1. a single Cu adatom on Ag(100): r²SCAN+rVV10 shortest interatomic distance to Ag at the equilibrium adsorption site (lowest in energy) 2.53 Å, elevation above the unadsorbed surface's outermost atom at the energetically lowest site 1.42 Å, Bader charge in the most favourable adsorption site 0.04 e, magnitude of the adatom's Hirshfeld magnetic moment (spin only) at the lowest-energy site 0.00 μB